First-principles data

r2SCAN+rVV10 gives F2 adsorbed on Si(111), with one H on each top Si atom (coverage 0.87 per nm², reacted: split into 2 × F (on Si), 1 F-F bond opened) (remark: not checked against measurements) a reaction energy for chemisorption from the gas, with reaction at the surface (negative = exothermic) of -7.30 eV.